First-principles data

DFT-r2SCAN predicts that a substitutional K impurity at the Sn site (K<sub>Sn</sub>) in α-SnO (in the q = -1 charge state) (remark: such values missed their lab check, which had only other elements) has an initial-state Sn 3d binding-energy shift from the perfect crystal (mean over 4 atoms 3.6 Å from the defect's centre) of -0.07 eV, an initial-state Sn 3d binding-energy shift from the perfect crystal (mean over 4 atoms 3.7 Å from the defect's centre) of -0.38 eV and an initial-state Sn 3d binding-energy shift from the perfect crystal (mean over 3 atoms 3.8 Å from the defect's centre) of -0.36 eV.